PET-OMat-S (machine-learned potential) predicts that ScGa2AlN4 (P-42m) has a bulk modulus of 160 GPa. As measured, Ag (Fm-3m) has a bulk modulus of 100.7 GPa (300 K). PBE gives metallic silver (Fm3̄m) a bulk modulus of 91 GPa. GFN1-xTB (tight binding) predicts that C7Si (P3m1) has a bulk modulus of 398 GPa. As measured, Au (Fm-3m) has a bulk modulus of 173.2 GPa (300 K). PBEsol gives gold (Fm3̄m) a bulk modulus of 176 GPa. rigid-ion Morse (force field) predicts that Ti₃SrCa₂O₉ (Amm2) (remark: doubtful) has a bulk modulus of 175 GPa. EAM (force field) gives AlCu₇Ag₈ (P3m1) a bulk modulus of 111 GPa. PET-OMAD-S (machine-learned potential) gives ordered In₀.₈Al₀.₂As₀.₂Sb₀.₈ (R3m) a bulk modulus of 47 GPa. PBEsol gives B3AlP4 (P-4m2) a bulk modulus of 140 GPa. Experiment gives WC (WC-type (Bh), P-6m2) a bulk modulus of 384 GPa (given as compressive modulus). PBE predicts that WC (F-43m) has a bulk modulus of 263 GPa. MACE-MPA-0+D3(BJ) (machine-learned potential) predicts that Sb2Te2S (R3m) has a bulk modulus of 47 GPa. When PbTiO3 (tetragonal perovskite, P4mm) is measured, the bulk modulus is 82.4 GPa (Birch-Murnaghan fit, K0' assumed 4.0, X-ray diffraction compression). LDA predicts that cubic lead titanium oxide (Pm3̄m) has a bulk modulus of 206 GPa. PET-OMat-S (machine-learned potential) predicts that GaY₂N₃ (I4/mmm) has a bulk modulus of 143 GPa.